Calculated properties

Compound & Symmetry & Case & Method & Result \\
\hline
monoclinic InVO4 & C2/m & Hg substituting for In (site 1 of 2), 1 in 4 & LDA & net spin magnetisation per cell 1 μ_B; largest local magnetic moment (spin contribution) 0.180 μ_B \\
Sc2AsS & R-3m & (11-20) surface, 5.6 Å film & PBEsol & DOS near E$_F$ (about ±0.2 eV) 0.445 states/eV per atom \\
tetragonal Ni$_2$B & I4/mcm, No. 140 & Sc-on-Ni substitution, 1 in 16 & LDA & substitution energy E$_{sub}$ -0.19 eV \\
cubic CoMnNbHf & F$\bar{4}$3m, No. 216 & neutral vacancy on the Mn sublattice, 32-atom cell, from the pure elements & MACE-MPA-0 (machine-learned potential) & formation energy 1.04 eV \\
tetragonal AlLa$_2$Mg(110) & P4/mmm, No. 123 & 5.3 Å film & LDA & DOS near E$_F$ (about ±0.2 eV) 0.979 states/eV per atom \\
orthorhombic Ga$_2$CuAu$_3$ & Pmmn, No. 59 & - & AM05 & DOS near E$_F$ (about ±0.4 eV) 0.317 states/eV per atom \\
Au$_2$Ni$_4$Si$_7$ & - & thin film exposing the (001) face, about 8 Å thick, with Pd for the outermost Ni & TM & DOS near E$_F$ (about ±0.2 eV) 0.404 states/eV per atom \\
monoclinic SnK$_2$RbSb$_3$(010) & Cm, No. 8 & 4.3 Å film & HSE06 & IP 3.28 eV \\